Computed values

- PtAgZn$_{6}$ (P-6m2, no. 187): r2SCAN atomic volume 14.4 Å^3/atom
- BeAgVO$_{4}$ (I-4, no. 82): r²SCAN-L electron effective mass 2.08 m0
- Ag$_{3}$Al$_{5}$ (P2/m, no. 10): HSE12s+SOC DOS within ~0.2 eV of E$_{F}$ 0.274 states/eV per atom
- CuAg$_{4}$In$_{3}$ (P-6m2, no. 187): PET-OMat-S (machine-learned potential) (remark: without LO-TO splitting) maximum zone-center phonon frequency (no LO-TO splitting) 190 cm⁻¹
- ScInAl$_{2}$N$_{4}$ (I-4, no. 82): PBEsol electron effective mass 0.31 m0
- copper(I) dicyanamide (Cmcm, no. 63): r²SCAN+D3(BJ) atomic volume 12.8 Å^3/atom
- Ga2AlSb2As (Imm2): AM05 theoretical lowest direct band-gap energy E$_{dir}$ 0.600 eV
- NiZrF$_{6}$ (R-3, no. 148): SevenNet-0 (machine-learned potential) min. optical phonon freq. at Γ (imag. as negative) 25.68 cm⁻¹